First-principles data

Formula	Space group	Case	Method	Remark	Result
BaMg2Au2	I4/mmm	-	PET-OMAD-S (machine-learned potential)	-	arithmetic mean of the Voigt and Reuss shear moduli 17.77 GPa; VRH Young's modulus 47.53 GPa; elastic stiffness coefficient c11 65.49 GPa; elastic stiffness coefficient c12 38.74 GPa; elastic stiffness coefficient c13 38.71 GPa; elastic stiffness coefficient c33 76.76 GPa
indium selenochloride	No. 59	-	r2SCAN50	-	computed lowest direct bandgap 4.115 eV; optical transition energy (median) 8.953 eV
hafnium aluminum fluoride (HfAl2F8)	No. 12	+1% biaxial strain in the (010) plane	GLLB-SC	doubtful	harmonic mean of the directional hole effective masses 2.754 m_0
tantalum gallium boride (Ta4GaB)	No. 124	-	v2-sregTM	-	N(E) within ~0.4 eV of EF 0.473 states/eV per atom
Yb4Sb2O	No. 139	on the lattice of Yb4As2O	r2SCAN	4f levels left out	harmonic mean of the directional hole effective masses 0.260 m_0; optical transition energy (median) 3.844 eV
rubidium potassium copper arsenide (RbKCuAs)	No. 11	-	SOGGA	doubtful: it includes the strain energy of another functional's geometry	formation energy per atom -0.2 eV atom⁻¹
Co-Al compound Co7Al	No. 225	-	MEAM (force field)	without LO-TO splitting	top zone-centre optical mode 311 cm^-1
vacancy-ordered double perovskite rubidium chloroplatinate	No. 225	+1% biaxial strain in the (001) plane	PBEsol	doubtful: the result may have an error that comes from the set-up or the analysis	electron band mass 0.70 m_0